Calculations on ordered Na0.5Li0.5VO2 (space group P-3m1) with PBE (remark: without LO-TO splitting) yield a highest phonon wavenumber at q = 0 (without LO–TO splitting) of 744 cm⁻¹.
Calculations on Co12 Nb1 Ti3 (space group Cmmm) (-2.25% equibiaxial strain in (010)) with TPSS yield a DOS near EF (about ±0.4 eV) of 1.113 states/eV per atom, a strain energy Es of 19.53 meV atom⁻¹ and a ⟨σ∥⟩ (tension positive) of -12.32 GPa.
With r²SCAN, we obtain for Ge4 Pb1 Si7 (space group Cm) an incompressibility of 79 GPa.
With LDA, we obtain for Na1 O2 W1 (space group R-3m) a theoretical bandgap of 0.00 eV.
Calculations on Al1 Co1 Ga1 Pd1 (space group P4mm) (2 GPa) with PBEsol yield a relative volume variation of -1.084 %.
Calculations on Co1 Fe3 Mn2 (space group P3m1) with PBE (remark: doubtful: it includes the strain energy of another functional's geometry) yield a formation energy per atom of 0.08 eV per atom.
Calculations on iron pyrite (FeS2) with BLYP yield an effective mass of electrons of 0.40 m_0.
Calculations on platinum(IV) sulfide (PtS2) (space group P63mc) with PBE+D3(BJ) yield a shear modulus (VRH average) of 32.91 GPa, an aggregate Young's modulus Y (VRH) of 82.71 GPa, an elastic constant C11 of 184.7 GPa, an elastic constant C12 of 66.63 GPa and an elastic constant C13 of 26.07 GPa.